Calculated properties

* β-PbF2(111), reaction Pb* + F* + Hhfac(g) → Pb(hfac)* + HF(g) at a top Pb atom (originally bonded to 7 F), 1.35 nm² cell: ωB97M-V//r2SCAN+rVV10 (remark: not checked against measurements) reaction energy ΔE for taking up the ligand -0.66 eV
* adsorbate-free m-HfO$_{2}$(-111), reaction Hf(acnac)* + Hacnac(g) → Hf(acnac)2* + H* (on O) (acnac = 4-iminopent-2-en-2-olate) at a top Hf atom (originally bonded to 6 O), 1.31 nm² supercell: HSE06-D3(BJ)//r2SCAN+rVV10 (remark: not checked against measurements; a state may be metastable) reaction energy ΔE for taking up the ligand -1.73 eV
* am-HfO$_{2}$ with 6.7 F per nm² of surface, reaction Hf* + F* + Zn(C2H5)2(g) → Hf(C2H5)* + ZnF(C2H5)(g) at a top Hf atom (originally bonded to 5 F and 1 O), 1.19 nm² supercell: RPBE//r2SCAN+rVV10 (remark: not checked against measurements; one patch of a glass that a learned potential made; the surface is metastable, as it has a lower form) reaction energy ΔE for taking up the ligand 1.19 eV
* AlN(0001), with three F for every four top Al atoms, reaction Al* + F* + Hhfac(g) → Al(hfac)* + HF(g) at a top Al atom (originally bonded to 3 N and 3 F), 1.33 nm² supercell: ωB97M-V//r2SCAN+rVV10 (remark: not checked against measurements; the polar slab has an unscreened field) reaction energy ΔE for taking up the ligand -1.69 eV
* α-AlF3(01-12) with one added AlF3 unit, reaction AlH* + F* + SiH4(g) → AlH2* + SiH3F(g) at the added Al atom (originally bonded to 5 F), 1.92 nm² cell: r2SCAN+rVV10 (remark: not checked against measurements; a state may be metastable) reaction energy ΔE for taking up the ligand 1.18 eV
* HfF4(100), reaction Hf(NMe2)* + F* + Ga(NMe2)3(g) → Hf(NMe2)2* + GaF(NMe2)2(g) at a top Hf atom (originally bonded to 6 F), 1.52 nm² cell: HSE06-D3(BJ)//r2SCAN+rVV10 (remark: not checked against measurements; a state may be metastable) reaction energy ΔE for taking up the ligand 0.31 eV
* (110)-oriented NiF$_{2}$ surface, reaction Ni* + F* + SiCl4(g) → NiCl* + SiFCl3(g) at a top Ni atom (originally bonded to 5 F), 1.20 nm² supercell: rev-vdW-DF2//r2SCAN+rVV10 (remark: not checked against measurements; a state may be metastable; its electronic state is in doubt) reaction energy ΔE for taking up the ligand -0.64 eV
* (010)-oriented YF$_{3}$ surface, reaction Y(NMe2)2* + F* + Ga(NMe2)3(g) → Y(NMe2)3* + GaF(NMe2)2(g) at a top Y atom (originally bonded to 8 F), 1.66 nm² supercell: rev-vdW-DF2//r2SCAN+rVV10 (remark: not checked against measurements; a state may be metastable) reaction energy ΔE for taking up the ligand 2.60 eV